Calculated properties

Within HSE06, Ga2Al3PSb3As (C2) is found to have a mixing enthalpy with respect to Imm2 Ga$_2$Al$_3$PAs$_4$ and Imm2 Ga$_2$Al$_3$PSb$_4$ of 11.26 meV atom⁻¹.